{"formula": "reaction chd* → cyclo[CH2CHCHCHCHCH]* + H* on Ru(0001) precovered with 9.8 O per nm²", "case": "1.02 nm² cell, chd: 1,3-cyclohexadiene", "xc": "harmonic transition-state theory on r2SCAN+rVV10//rev-vdW-DF2", "remark": "the same calculation in rev-vdW-DF2 missed its lab check on clean surfaces' barriers; an adsorbed state may be short-lived", "log10 of the backward rate constant in site⁻¹ s⁻¹ at 300 °C and unit coverages": 7.6}
{"formula": "reaction of Si(OH)3(OSiF(OH)2) with H2O2 in water to yield SiF(OH)2(OOH) and Si(OH)4", "case": "undissociated molecules at 1 mol/L in pure water, no explicit solvent", "xc": "ωB97M-V/C-PCM//B3LYP-D4", "remark": "checked against only a few measurements", "reaction free energy at 25 °C [kJ/mol]": 32.4}
{"formula": "gaseous Ir(Me-amd)(cod)", "case": "name: (1,5-cyclooctadiene)(N,N'-dimethylacetamidinato)iridium", "xc": "ωB97M-V without VV10//ωB97X-D3(BJ)", "remark": "not checked against measurements", "electronic contribution to the mean static polarizability [Å^3]": 28.3}
{"formula": "sublimation 1/2 Ga2(C6H14NO)2(Me)4(s) → GaC8H20NO(g) (C6H14NO has SMILES CNCC(C)(C)C[O-])", "case": "molecular crystal, space group P21/c, 2 formula units per primitive cell, hypothetical packing copied from the Al analogue", "xc": "PBE0-D4//rev-vdW-DF2", "remark": "the same calculation in rev-vdW-DF2 missed its lab check on differences between like compounds", "electronic energy change on sublimation (no vibrational terms) [kJ/mol]": 100.5, "sublimation enthalpy at 298 K from the static energy with a −2RT correction [kJ/mol]": 95.5}